First-principles data

transition-state theory on r2SCAN+rVV10 (no better than guessing on published processes) run on bare Mo(110) versus methylated amorphous SiO2 (a model of SiOCH), with 2.8 Si-CH3 and 1.4 OH per nm², initial uptake of MoCl5 after the inhibitor aniline (100 Pa; a layer with a one-molecule gap in each cell wherever it stays), precursor at 10 Pa (remark: this method missed its lab check on sticking probabilities; first steps on ideal surfaces, not a film's selectivity; one patch of a glass that a learned potential made; the slab may have a lower form; this approach missed its lab check on selectivity; uptake on Mo(110) may be too high; uptake on SiOCH is rough) finished: log10 of the Mo(110)/SiOCH uptake rate ratio at 250 °C = 3.3, log10 of the Mo(110)/SiOCH uptake rate ratio at 400 °C = 3.7, log10 of the Mo(110)/SiOCH uptake rate ratio at 550 °C = 3.9